DFT results

HSE06 predicts that the (100) surface plane of Ru₄ScSn₃ (I4/mmm, No. 139) (11.2 Å film) has a calculated band gap of 0.0 eV.